MnH₄P₂O₆ in C2/c, monoclinic, transition: Néel; HSE06 fit to orders; θCW (HSE06, fit to magnetic configurations): -10 K